| compound | system | method | remark | result |
|---|---|---|---|---|
| pair of neutral Zn and Br atoms in vacuum | lowest state found, referenced to the free atoms | scalar-relativistic r2SCAN | not checked against measurements | interaction energy (0.6 Å apart) 935.7 eV; interaction energy (0.7 Å apart) 542.6 eV; interaction energy (0.8 Å apart) 304.8 eV; interaction energy (0.9 Å apart) 178.4 eV; interaction energy (1 Å apart) 108.7 eV; interaction energy (1.1 Å apart) 68.13 eV |
| the gas-phase reaction Ge(OiPr)2 → Ge(OH)(OiPr) + propene | - | PBE0-D3(BJ) | - | magnitude of the transition state's imaginary frequency 1665 cm-1; C-H distance in the transition state (breaking bond) 1.312 Å; O-C distance in the transition state (breaking bond) 2.058 Å; O-H distance in the transition state (forming bond) 1.340 Å |
| AlMe2(OiPr) adsorbed on hydroxylated monoclinic HfO2(-111), with 2.3 terminal OH, 2.3 bridging OH and 2.3 H2O per nm² | non-dissociative adsorption, θ = 0.76 nm⁻² | rev-vdW-DF2//r2SCAN+rVV10 | not checked against measurements; counts from the monomer, though the vapour can be largely dimers | adsorption energy (negative if bound) -1.88 eV |
| amorphous mixed oxide of indium, gallium and zinc in the atomic proportions 1:1:2 | O atom (bonded to 2 Ga and 1 Zn; 3.34 Å from the defect) at an O vacancy holding one H (charge +1; as H on metal; the missing O was bonded to 1 In, 1 Ga and 2 Zn; nearest metals Zn at 1.9 Å, Zn at 1.9 Å, In at 2.3 Å, Ga at 2.9 Å and Ga at 3.6 Å) | HSE06 on r2SCAN geometries | such values missed their lab check; a learned potential made the glass | quadrupole coupling C_Q of ¹⁷O 5.93 MHz |
| monoclinic P21/c Hf0.5Zr0.5O2 with 6.25% cation-site Gd doping and 1.56% of O sites vacant for charge compensation | coherent with the (001) plane of the polar phase at 0% biaxial strain, in its own most stable orientation, one SQS supercell (Hf15Zr15Gd2O63) | PBEsol | not checked against measurements | mean static permittivity (at fixed strain) 19.1; static permittivity normal to the film (at fixed strain, with its long axis along the film's normal and its twofold axis in the film's plane) 16.3; mean optical permittivity 5.07; lowest principal static permittivity (at fixed strain) 16.0; middle principal static permittivity (at fixed strain) 20.3; highest principal static permittivity (at fixed strain) 20.9 |
| B at the Σ11 (113)[1-10] symmetric tilt grain boundary in fcc Ir | interstitial, 1.17 solute atoms per nm² | PBEsol with spin–orbit coupling + Landauer transport | the same calculation in r2SCAN missed its lab check on pure metals' clean boundaries; may not be converged | specific resistance added to the clean boundary's 0.002 fΩ m²; specific resistance 0.331 fΩ m²; mean electron reflection probability 39.1 %; Landauer conductance per area 1.182 ×10¹⁵ S/m² |
| an adatom of H on free-standing monolayer 1T-ZrS2 | - | r2SCAN+rVV10 | - | most stable charge with Fermi level in mid gap 1 e |
| a-SiOₓ (x = 1.75, Si40O70 model) | one Ar atom, at the bottleneck of one simulation cell, within a ring of 7 Si and 7 O, centered 1.89 Å from the nearest atom of the unperturbed glass, shortest contact Ar···O 2.57 Å | r2SCAN on r2SCAN+rVV10 geometries | not checked against measurements; the glass is a bond-switching model | barrier to permeation (highest point of the easiest path through the glass, relative to the free gas) 1.76 eV; barrier to diffusion (highest point of the easiest path through the glass, relative to the lowest site) 1.83 eV |
| HI adsorbed on the clean Co(0001) surface | non-dissociative adsorption, θ = 1.19 nm⁻² | RPBE | at best metastable, as a reacted form is lower in r2SCAN+rVV10 | shortest bond from adsorbate I to surface Co 2.79 Å |
| trigonal tellurium | Sn substitutional | r2SCAN+rVV10 | - | Bader charge of the Sn atom (defect charge -1) 0.56 e; Bader charge of the Sn atom (defect charge -2) 0.55 e |
| dual cation-doped m-Hf0.5Zr0.5O2 (P21/c) with Y on 12.5% and Ti on 6.25% of cation sites and charge-compensating vacancies on 3.12% of O sites | zero stress, one Hf13Zr13Y4Ti2O62 special quasirandom structure (SQS) | r2SCAN | not checked against measurements | energy relative to the polar Pca21 phase -32.3 meV per formula unit |
| Al/Ni-terminated NiAl(110) with one Ni atom 0.2 Å below the surface replaced by Hf | - | BEEF-vdW on rescaled rev-vdW-DF2 geometries | the same calculation in rev-vdW-DF2 missed its lab check on pure metals; run without spin, though it may be magnetic | substitution energy (Hf taken from solid Hf, Ni returned to ferromagnetic solid Ni) 1.36 eV; segregation energy (from the like site 4.2 Å deep, negative if this site is favored) -1.06 eV |